tetragonal Sn5SbTe4 (No. 87) / r2SCAN+rVV10 / formation energy per atom -0.21 eV/atom
monoclinic ordered Ba0.5Sr1.5NpN3 (No. 12) / r²SCAN / formation energy per atom -1.19 eV/atom
monoclinic KUO5P (No. 15) / r2SCAN+U / formation energy per atom -2.97 eV/atom
C5H7BrO2 (P212121) / r2SCAN+rVV10 / formation energy per atom -0.30 eV/atom
monoclinic Ag2SiSe3 (No. 14) / r²SCAN / formation energy per atom -0.34 eV/atom
monoclinic SnSc4Te4 (No. 12) / r2SCAN+rVV10 / formation energy per atom -1.27 eV/atom
Cs3AuSn4 (Pmmn) / r²SCAN / formation energy per atom -0.43 eV/atom
monoclinic HfAc2Cs2S6 (No. 12) / r2SCAN+rVV10 / formation energy per atom -2.06 eV/atom
monoclinic PtRh6Cr2 (No. 12) / r²SCAN / formation energy per atom -0.13 eV/atom
vacancy-ordered double perovskite cesium platinum iodide / r2SCAN+rVV10 / formation energy per atom -0.97 eV/atom
triclinic C20H36N4O4P2S4 (No. 2) / r2SCAN+rVV10 / formation energy per atom -0.28 eV/atom
monoclinic CrK2CsCl8 (No. 10) / r2SCAN+U+rVV10 / formation energy per atom -1.60 eV/atom
C24H14O (P21) / r2SCAN+rVV10 / formation energy per atom -0.01 eV/atom
tetragonal Ga4AuAg3Ca2 (No. 115) / r²SCAN / formation energy per atom -0.36 eV/atom
Rb2CeTeO6 (Fm-3m) / r²SCAN / formation energy per atom -2.20 eV/atom
orthorhombic Zn2AgMg3 (No. 65) / r²SCAN / formation energy per atom -0.12 eV/atom